Simulation summary

crystal  symmetry  case  functional  remark  result  measured
CoNi₂Sn₄  No. 166  Mn replacing Ni, 1 of 8 replaced  GGA-PBEsol  -  lattice constant a 4.062 Å; lattice constant c 26.48 Å; mean distance from the doped site to its 8 nearest neighbours 2.657 Å; change in volume per atom 0.774 %  -
RuPSe  No. 14  (010) surface, t_film = 8.9 Å  r²SCAN  -  surface energy 1.3 J/m²  -
Pt₄In  No. 74  (001) surface, t_film = 20.8 Å  HSE  -  density of states within about 0.2 eV of the Fermi level 0.495 states/eV per atom  -
tribarium silicate  No. 140  Nb replacing Si, 1 of 4 replaced  DFT-LDA  doubtful  net spin moment of the cell 0.218 μB; largest spin moment on one atom 0.028 μB  -
BaCuN  No. 131  Zn replacing Cu, 1 of 8 replaced  HSE  -  calculated gap between filled and empty levels 0.000 eV  -
WCo₅  No. 189  (10-10) surface, t_film = 7.5 Å  r²SCAN  -  density of states within about 0.2 eV of the Fermi level 0.956 states/eV per atom; spin polarisation near the Fermi level -18.90 %; largest spin moment on one atom 1.856 μB  -
ordered CdS₀.₇₅Te₀.₂₅  No. 8  -  r²SCAN  -  calculated smallest direct gap 0.847 eV  -
ZrPt₄Pd  No. 63  (010) surface, t_film = 11.9 Å  r²SCAN  -  mean distance to the nearest neighbour 2.763 Å; distance between the film's outermost nuclei 9.984 Å; shortest distance between two atoms 2.724 Å  -
ordered Zn₀.₆Cd₀.₂Hg₀.₂Se₀.₂Te₀.₈  No. 6  -  r2SCAN0  doubtful: it includes the strain energy of another functional's geometry  energy of mixing from Cd4HgSeTe4 and Zn4HgSeTe4 in the R3m structure 13.40 meV/atom  -
TaIr₂  No. 141  -  r2SCAN+SOC  doubtful: it includes the strain energy of another functional's geometry  formation energy -0.7 eV per atom  -
HfTa₃N₆  No. 11  S replacing N (site 6 of 6), 1 of 24 replaced  rev-vdW-DF2  -  density of states within about 0.4 eV of the Fermi level 0.230 states/eV per atom  -
TiVN  P21/c  -  DFT-LDA  doubtful: it includes the strain energy of another functional's geometry  formation energy -1.4 eV per atom  -
TaNbCo  No. 69  -  MACE-MPA-0 (machine-learned potential)  -  shear modulus (Hill average) 74.64 GPa; Young's modulus (Hill average) 202.8 GPa; Poisson's ratio (Hill average) 0.359; longitudinal speed of sound in a polycrystal 5.366 km/s; transverse speed of sound in a polycrystal 2.519 km/s; elastic Debye temperature 337.4 K  -
LiPtSn  No. 216  -  SevenNet-l3i5 (machine-learned potential)  -  bulk modulus 83 GPa  -
ZrNiGe₂  No. 129  -  vdW-DF3-opt1  -  density of states within about 0.4 eV of the Fermi level 0.650 states/eV per atom  -
ordered Sn₀.₅Ge₀.₅SSe  No. 11  ultrathin sheet, 3 monolayers  r²SCAN  doubtful  ionization energy 6.4 eV  -
cadmium(II) selenide  No. 59  (100) surface, t_film = 10.8 Å  DFT-LDA  -  ionization energy 6.0 eV  CdSe (phase not stated): ionisation energy 6.62 eV (photothreshold)
MnFe₈  No. 139  -  MEAM (force field)  without LO-TO splitting  highest zone-center phonon 273 cm⁻¹  -
tantalum(V) oxide  No. 59  Ce replacing Ta, 25% Ce-doped  HSE  doubtful: the moment doesn't fit the electron count, so bands are partly filled on this k-mesh  calculated widest gap near the Fermi level 2.285 eV; calculated gap between filled and empty levels 0.000 eV; net spin moment of the cell 0.875 μB; largest spin moment on one atom 0.385 μB  undoped Ta2O5 (phase not stated): band gap 3.9 eV
CaMo₆Te₆  No. 174  neutral interstitial Mo, 26-atom cell, chemical potentials of the pure elements  PET-OMat-S (machine-learned potential)  -  formation energy 3.6 eV  -
LuB12  Fm-3m  (001) surface, 3.7 Å film  r2SCAN+rVV10  -  density of states within about 0.2 eV of the Fermi level 0.298 states/eV per atom  -
Ag8In3  C2/m  (110) surface, 11.2 Å film  PET-MAD-S 1.6 (machine-learned potential)  -  surface energy 0.9 J/m²  -
Li₃LaAs₂  No. 164  -  HSE  -  calculated smallest direct gap 1.362 eV  -
In₂Ga₄BP₇  No. 8  neutral antisite Ga on the In sublattice (site 1 of 2), 28-atom cell, chemical potentials of the pure elements  HSE  doubtful: it includes the strain energy of another functional's geometry  formation energy -0.5 eV  -